A15 Cr3Ge, (111) biaxial strain, ε = -1.5%
functional: CHGNet 0.3.0 (machine-learned potential)
atomic volume: 12 A^3/atom

A15 Nb3Ge in No. 223, [110] axis strained uniaxially by -1.5%
functional: HSE06
remark: doubtful
energy difference ΔE with respect to the unstrained lattice: -2.104 meV atom⁻¹